Computed values

Formula & System & Functional & Remark & Result \\
\hline
low-density amorphous structure of InGaZnO₄ at 4.75 grams per cubic centimetre & O atom (bonded to 3 In; 3.60 Å from the defect) at interstitial H (charge -1; as a hydroxyl; nearest metals Zn at 2.4 Å, In at 2.5 Å, Zn at 2.5 Å, Zn at 2.9 Å and Ga at 3.1 Å) & LAK on r²SCAN geometries & such values missed their lab check; a learned potential made the glass; metals trap two of the electrons, and in HSE06 such forms are almost never as stable as charge +1 & quadrupole coupling C_Q of ¹⁷O 5.51 MHz \\
amorphous In-Ga oxide (In:Ga = 1:5) & O atom (bonded to 3 Ga; 1.86 Å from the defect) at an O vacancy holding two H (charge +2; as one H on metal and a hydroxyl; the missing O was bonded to 3 Ga; nearest metals Ga at 2.0 Å, Ga at 2.2 Å, Ga at 2.6 Å, Ga at 3.2 Å and Ga at 3.4 Å) & HSE06 on r²SCAN geometries & such values missed their lab check; a learned potential made the glass & quadrupole coupling C_Q of ¹⁷O 3.97 MHz \\
amorphous In-Zn oxide (In:Zn = 1:3) & O atom (bonded to 1 In and 3 Zn; to 2 In and 2 Zn without the defect; 3.49 Å from the defect) at interstitial H (charge +1; as a hydroxyl; nearest metals Zn at 2.3 Å, In at 2.5 Å, Zn at 2.7 Å, Zn at 2.7 Å and Zn at 2.8 Å) & r²SCAN & such values missed their lab check; a learned potential made the glass; includes a lasting rearrangement of the glass & quadrupole coupling C_Q of ¹⁷O 3.40 MHz; field-gradient asymmetry η 0.64 \\
amorphous In-Ga-Zn oxide (In:Ga:Zn = 5:1:6) & O atom (bonded to 1 In, 1 Ga and 1 Zn at 1.91 to 2.08 Å), defect-free, quenched sample 2 & r²SCAN & such values missed their lab check; a learned potential made the glass & quadrupole coupling C_Q of ¹⁷O -3.39 MHz; field-gradient asymmetry η 0.54 \\
non-crystalline In–Ga–Zn oxide with [In]:[Ga]:[Zn] = 1:1:2 & O atom (bonded to 3 In and 1 Zn; 2.64 Å from the defect) at interstitial H (charge -1; as a hydroxyl; nearest metals Ga at 2.3 Å, Zn at 2.4 Å, Zn at 2.5 Å, Ga at 2.6 Å and In at 2.8 Å) & LAK on r²SCAN geometries & such values missed their lab check; a learned potential made the glass; metals trap two of the electrons, and in HSE06 such forms are almost never as stable as charge +1; includes a lasting rearrangement of the glass & quadrupole coupling C_Q of ¹⁷O -1.57 MHz \\
amorphous In-Ga oxide (In:Ga = 1:2) & O atom (bonded to 2 In and 1 Ga; 3.16 Å from the defect) at an O vacancy (charge +2; the missing O was bonded to 1 In and 2 Ga; nearest metals In at 1.9 Å, Ga at 2.0 Å, Ga at 2.1 Å, In at 3.3 Å and In at 3.4 Å) & LAK on r²SCAN geometries & such values missed their lab check; a learned potential made the glass; includes a lasting rearrangement of the glass & quadrupole coupling C_Q of ¹⁷O 5.23 MHz \\
In-Zn-O in the amorphous phase (In:Zn at. ratio 2:1) & O atom (bonded to 1 In and 3 Zn; to 2 In and 3 Zn without the defect; 3.25 Å from the defect) at an O vacancy (charge +2; the missing O was bonded to 1 In and 3 Zn; nearest metals Zn at 2.0 Å, Zn at 2.0 Å, Zn at 2.3 Å, In at 2.7 Å and In at 3.3 Å) & r²SCAN & such values missed their lab check; a learned potential made the glass & quadrupole coupling C_Q of ¹⁷O -0.92 MHz; field-gradient asymmetry η 0.62 \\
non-crystalline In–Ga–Zn oxide with [In]:[Ga]:[Zn] = 1:3:2 & O atom (bonded to 3 Ga; 2.85 Å from the defect) at an O vacancy holding one H (charge -1; as H on metal; the missing O was bonded to 3 Ga; nearest metals Ga at 1.4 Å, In at 2.1 Å, Zn at 2.4 Å, Ga at 3.3 Å and Ga at 3.4 Å) & LAK on r²SCAN geometries & such values missed their lab check; a learned potential made the glass; metals trap two of the electrons, and in HSE06 such forms are almost never as stable as charge +1 & quadrupole coupling C_Q of ¹⁷O 5.19 MHz \\
amorphous form of In₂O₃ & O atom (bonded to 3 In; to 4 In without the defect; 2.83 Å from the defect) at interstitial H (charge +1; as a hydroxyl; nearest metals In at 2.5 Å, In at 2.6 Å, In at 2.7 Å, In at 2.7 Å and In at 2.7 Å) & LAK on r²SCAN geometries & such values missed their lab check; a learned potential made the glass & quadrupole coupling C_Q of ¹⁷O 2.36 MHz \\
amorphous In-Ga oxide (In:Ga = 1:1) & O atom (bonded to 1 In and 2 Ga; to 2 In and 2 Ga without the defect; 3.51 Å from the defect) at an O vacancy holding one H (charge +1; as H on metal; the missing O was bonded to 3 In and 1 Ga; nearest metals Ga at 1.8 Å, In at 2.3 Å, In at 2.4 Å, Ga at 3.2 Å and In at 3.3 Å) & r²SCAN & such values missed their lab check; a learned potential made the glass & quadrupole coupling C_Q of ¹⁷O 2.89 MHz; field-gradient asymmetry η 0.36 \\
amorphous In-Ga-Zn oxide (In:Ga:Zn = 1:3:6) & O atom (bonded to 2 In and 2 Zn at 1.93 to 2.26 Å), defect-free, quenched sample 3 & HSE06 on r²SCAN geometries & such values missed their lab check; a learned potential made the glass & quadrupole coupling C_Q of ¹⁷O -2.94 MHz \\
non-crystalline In–Ga–Zn oxide with [In]:[Ga]:[Zn] = 4:2:3 & O atom (bonded to 2 In and 2 Zn at 1.94 to 2.28 Å), defect-free, quenched sample 1 & LAK on r²SCAN geometries & such values missed their lab check; a learned potential made the glass & quadrupole coupling C_Q of ¹⁷O 1.63 MHz \\
amorphous form of Ga₂O₃ & O atom (bonded to 3 Ga; 2.41 Å from the defect) at interstitial H (charge -1; as a hydroxyl; nearest metals Ga at 2.4 Å, Ga at 2.4 Å, Ga at 2.8 Å, Ga at 3.0 Å and Ga at 3.3 Å) & LAK on r²SCAN geometries & such values missed their lab check; a learned potential made the glass; metals trap two of the electrons, and in HSE06 such forms are almost never as stable as charge +1; includes a lasting rearrangement of the glass & quadrupole coupling C_Q of ¹⁷O 5.81 MHz \\
non-crystalline In–Ga–Zn oxide with [In]:[Ga]:[Zn] = 1:2:1 & O atom (bonded to 1 Ga and 3 Zn; 2.70 Å from the defect) at interstitial H (charge -1; as a hydroxyl; nearest metals Zn at 2.3 Å, Zn at 2.4 Å, Ga at 2.5 Å, In at 2.7 Å and In at 3.0 Å) & HSE06 on r²SCAN geometries & such values missed their lab check; a learned potential made the glass; metals trap two of the electrons, and in HSE06 such forms are almost never as stable as charge +1 & quadrupole coupling C_Q of ¹⁷O 1.90 MHz \\
non-crystalline In–Ga–Zn oxide with [In]:[Ga]:[Zn] = 3:1:2 & O atom (bonded to 1 In, 2 Ga and 1 Zn at 1.94 to 2.19 Å), defect-free, quenched sample 2 & r²SCAN with semicore states & such values missed their lab check; a learned potential made the glass & quadrupole coupling C_Q of ¹⁷O -3.20 MHz \\
amorphous Ga-Zn oxide (Ga:Zn = 1:5) & O atom (bonded to 1 Ga and 3 Zn at 1.81 to 2.06 Å), defect-free, quenched sample 1 & r²SCAN with semicore states & such values missed their lab check; a learned potential made the glass & quadrupole coupling C_Q of ¹⁷O 3.89 MHz \\